Simulation summary

Task: estimate the rev-vdW-DF2 result for GeReS2Se2 (#156).
Answer: E_f -0.2 eV per atom